{"compound": "Ba8 O2 Pt1", "space_group": "C2/m, #12", "method": "r2SCAN+rVV10", "total spin magnetic moment with spin-orbit coupling [μB per formula unit]": 0.41}
{"compound": "Cu2 F8 Sn1 Tl1", "space_group": "P1̄, #2", "method": "r2SCAN+U", "total spin magnetic moment with spin-orbit coupling [μB per formula unit]": 1.00}
{"compound": "Ba6 Bi2 Ir1", "space_group": "P2₁/c, #14", "method": "r2SCAN+rVV10", "total spin magnetic moment with spin-orbit coupling [μB per formula unit]": 0.94}
{"compound": "La5Rh2Sb", "space_group": "I4/mcm", "method": "r²SCAN", "total spin magnetic moment with spin-orbit coupling [μB per formula unit]": 0.66}
{"compound": "Ca1 La2 Rh4 Sb3", "space_group": "P4̄m2, #115", "method": "r²SCAN", "total spin magnetic moment with spin-orbit coupling [μB per formula unit]": 0.47}
{"compound": "Ti5WSn2", "space_group": "I4/mmm", "method": "r²SCAN", "total spin magnetic moment with spin-orbit coupling [μB per formula unit]": 0.48}
{"compound": "Co13 La6 Pb1", "space_group": "I4/mcm, #140", "method": "r²SCAN", "total spin magnetic moment with spin-orbit coupling [μB per formula unit]": 20.74}
{"compound": "Y5HfZn6", "space_group": "Immm", "method": "r²SCAN", "total spin magnetic moment with spin-orbit coupling [μB per formula unit]": 0.00}
{"compound": "Au2 S2 Y7", "space_group": "Imm2, #44", "method": "r²SCAN", "total spin magnetic moment with spin-orbit coupling [μB per formula unit]": 3.05}
{"compound": "Al1 Sc6 Sn2", "space_group": "P6̄2m, #189", "method": "r²SCAN", "total spin magnetic moment with spin-orbit coupling [μB per formula unit]": 5.03}
{"compound": "Ir1 Sc3 Si2 Y3", "space_group": "P6̄2m, #189", "method": "r²SCAN", "total spin magnetic moment with spin-orbit coupling [μB per formula unit]": 1.25}
{"compound": "Ba6Sr2Pt", "space_group": "Fm-3m", "method": "r²SCAN", "total spin magnetic moment with spin-orbit coupling [μB per formula unit]": 0.94}
{"compound": "Al3 Ir1 La2", "space_group": "P6₃/mmc, #194", "method": "r²SCAN", "total spin magnetic moment with spin-orbit coupling [μB per formula unit]": 0.22}
{"compound": "monoclinic vanadium ditelluride", "space_group": "C2/m, #12", "method": "r2SCAN+rVV10", "total spin magnetic moment with spin-orbit coupling [μB per formula unit]": 1.49}
{"compound": "Sb2 Te2 Y5", "space_group": "Cmce, #64", "method": "r2SCAN+rVV10", "total spin magnetic moment with spin-orbit coupling [μB per formula unit]": 0.80}
{"compound": "Au1 Nb8 Se20", "space_group": "C2/m, #12", "method": "r2SCAN+rVV10", "total spin magnetic moment with spin-orbit coupling [μB per formula unit]": 1.62}
{"compound": "Co2 Pt1 W1", "space_group": "I4̄m2, #119", "method": "r²SCAN", "total spin magnetic moment with spin-orbit coupling [μB per formula unit]": 2.54}
{"compound": "Ga2 Sn1 Sr8", "space_group": "C2/m, #12", "method": "r²SCAN", "total spin magnetic moment with spin-orbit coupling [μB per formula unit]": 1.89}
{"compound": "La5PtCu2", "space_group": "I4/mcm", "method": "r²SCAN", "total spin magnetic moment with spin-orbit coupling [μB per formula unit]": 1.95}
{"compound": "Au2 Br1 Cs6 I2", "space_group": "C2/m, #12", "method": "r2SCAN+rVV10", "total spin magnetic moment with spin-orbit coupling [μB per formula unit]": 0.99}
{"compound": "Fe5 O24 P6 Te1", "space_group": "P1, #1", "method": "r2SCAN+U", "total spin magnetic moment with spin-orbit coupling [μB per formula unit]": 4.00}
{"compound": "Au1 Ba4 Pd1", "space_group": "C2/c, #15", "method": "r2SCAN+rVV10", "total spin magnetic moment with spin-orbit coupling [μB per formula unit]": 0.05}
{"compound": "Au1 Ba1 Ca2", "space_group": "Cmcm, #63", "method": "r²SCAN", "total spin magnetic moment with spin-orbit coupling [μB per formula unit]": 0.16}
{"compound": "Co1 Ir1", "space_group": "Cm, #8", "method": "r²SCAN", "total spin magnetic moment with spin-orbit coupling [μB per formula unit]": 2.36}
{"compound": "Ba4 Rh1 Sb1", "space_group": "C2/c, #15", "method": "r²SCAN", "total spin magnetic moment with spin-orbit coupling [μB per formula unit]": 0.31}
{"compound": "LaYBi", "space_group": "I4/mmm", "method": "r2SCAN+rVV10", "total spin magnetic moment with spin-orbit coupling [μB per formula unit]": 0.49}
{"compound": "Ir1 La3", "space_group": "Pnma, #62", "method": "r²SCAN", "total spin magnetic moment with spin-orbit coupling [μB per formula unit]": 0.56}
{"compound": "Au1 Mg3 Y4", "space_group": "P4/mmm, #123", "method": "r²SCAN", "total spin magnetic moment with spin-orbit coupling [μB per formula unit]": 0.70}
{"compound": "C1 La6 Pt2", "space_group": "P2₁/c, #14", "method": "r²SCAN", "total spin magnetic moment with spin-orbit coupling [μB per formula unit]": 0.40}
{"compound": "Ca1 O6 Sr2 Ta1", "space_group": "P2₁/c, #14", "method": "r²SCAN", "total spin magnetic moment with spin-orbit coupling [μB per formula unit]": 1.00}
{"compound": "C1 La3 Te1", "space_group": "P2₁/m, #11", "method": "r2SCAN+rVV10", "total spin magnetic moment with spin-orbit coupling [μB per formula unit]": 0.83}
{"compound": "NbSeI", "space_group": "R3m", "method": "r2SCAN+rVV10", "total spin magnetic moment with spin-orbit coupling [μB per formula unit]": 0.50}